Calculated properties

Within r²SCAN, BaAg2Zn2 (Fmmm) is found to have a mean density of states in a window of roughly ±0.4 eV centred on EF of 0.466 states/eV per atom. Within HSE, a LuBiO3(11-20) slab (R3c, No. 161) (8.8 Å film) is found to have a computed band gap of 3.6 eV. Within GGA-PBEsol, an YAlSi2(10-11) slab (P-3m1, No. 164) (16.9 Å film) is found to have a surface energy γ of 1.5 J/m^2. Se substituting for Cl (site 2 of 2) in RbCl (R3m) (1 in 14) was studied in HSE (remark: doubtful: two programs disagree under PBEsol), where its largest atomic spin magnetic moment equals 0.832 μB.